Ta5W4 (space group I4/mmm) was studied in PET-OMAD-S (machine-learned potential) (remark: without LO-TO splitting), where its maximum zone-center phonon frequency (no LO-TO splitting) equals 185 cm⁻¹.

Within PET-OMat-S (machine-learned potential), Sc5SbTe4 (space group No. 87) (remark: without LO-TO splitting) is found to have a maximum zone-center phonon frequency (no LO-TO splitting) of 210 cm⁻¹.

In2Ir (space group No. 225) was studied in PET-OMat-S (machine-learned potential) (remark: without LO-TO splitting), where its maximum zone-center phonon frequency (no LO-TO splitting) equals 137 cm⁻¹.

Within MACE-MPA-0 (machine-learned potential), CrCdTlCl6 (space group No. 149) (remark: without LO-TO splitting) is found to have a maximum zone-center phonon frequency (no LO-TO splitting) of 302 cm⁻¹.

Within DFT (PBEsol), CoNi3 (space group R-3m) (remark: without LO-TO splitting) is found to have a maximum zone-center phonon frequency (no LO-TO splitting) of 310 cm⁻¹.

InScN2 (space group No. 156) was studied in MACE-MPA-0 (machine-learned potential) (remark: without LO-TO splitting), where its maximum zone-center phonon frequency (no LO-TO splitting) equals 589 cm⁻¹.

Rh5Zr4Mg (space group No. 123) was studied in DFT (PBEsol) (remark: without LO-TO splitting), where its maximum zone-center phonon frequency (no LO-TO splitting) equals 318 cm⁻¹.

Ni3Ru4 (space group No. 12) was studied in DFT (PBEsol) (remark: without LO-TO splitting), where its maximum zone-center phonon frequency (no LO-TO splitting) equals 261 cm⁻¹.

SnAg2BeTe4 (space group No. 121) was studied in PET-MAD-S 1.6 (machine-learned potential) (remark: without LO-TO splitting), where its maximum zone-center phonon frequency (no LO-TO splitting) equals 453 cm⁻¹.

Within DFT (PBEsol), Ga2Sr2BaSi2 (space group No. 71) (remark: without LO-TO splitting) is found to have a maximum zone-center phonon frequency (no LO-TO splitting) of 290 cm⁻¹.

AlAu5Mg4 (space group No. 123) was studied in MACE-MPA-0 (machine-learned potential) (remark: without LO-TO splitting), where its maximum zone-center phonon frequency (no LO-TO splitting) equals 251 cm⁻¹.

Be2SrPAs (space group No. 107) was studied in DFT (PBEsol) (remark: without LO-TO splitting), where its maximum zone-center phonon frequency (no LO-TO splitting) equals 549 cm⁻¹.

AuFeSb4 (space group No. 10) was studied in SevenNet-l3i5 (machine-learned potential) (remark: without LO-TO splitting), where its maximum zone-center phonon frequency (no LO-TO splitting) equals 242 cm⁻¹.

BaKSb (space group No. 216) was studied in PET-MAD-S 1.6 (machine-learned potential) (remark: without LO-TO splitting), where its maximum zone-center phonon frequency (no LO-TO splitting) equals 123 cm⁻¹.

Within PET-OMAD-S (machine-learned potential), Zr6C2N (space group No. 136) (remark: without LO-TO splitting) is found to have a maximum zone-center phonon frequency (no LO-TO splitting) of 602 cm⁻¹.

SnBe2SiP4 (space group No. 82) was studied in DFT (PBEsol) (remark: without LO-TO splitting), where its maximum zone-center phonon frequency (no LO-TO splitting) equals 620 cm⁻¹.

Within DFT (PBEsol), Ti4RuPd (space group P4/mmm) (remark: without LO-TO splitting) is found to have a maximum zone-center phonon frequency (no LO-TO splitting) of 331 cm⁻¹.

Within MACE-MPA-0 (machine-learned potential), Cr2MoNbC2 (space group No. 99) (remark: without LO-TO splitting) is found to have a maximum zone-center phonon frequency (no LO-TO splitting) of 633 cm⁻¹.

InLa3Ge (space group No. 69) was studied in MACE-MPA-0 (machine-learned potential) (remark: without LO-TO splitting), where its maximum zone-center phonon frequency (no LO-TO splitting) equals 158 cm⁻¹.

Within DFT (PBEsol), In6CuSb2 (space group No. 189) (remark: without LO-TO splitting) is found to have a maximum zone-center phonon frequency (no LO-TO splitting) of 144 cm⁻¹.

GaAg2BS4 (space group No. 82) was studied in DFT (PBEsol) (remark: without LO-TO splitting), where its maximum zone-center phonon frequency (no LO-TO splitting) equals 613 cm⁻¹.

Within PET-OMat-S (machine-learned potential), IrRu2Sc3 (space group No. 164) (remark: without LO-TO splitting) is found to have a maximum zone-center phonon frequency (no LO-TO splitting) of 260 cm⁻¹.

Within DFT (PBEsol), Al6Zn3La2 (space group No. 189) (remark: without LO-TO splitting) is found to have a maximum zone-center phonon frequency (no LO-TO splitting) of 401 cm⁻¹.

Co4Rh3 (space group No. 160) was studied in DFT (PBEsol) (remark: without LO-TO splitting), where its maximum zone-center phonon frequency (no LO-TO splitting) equals 282 cm⁻¹.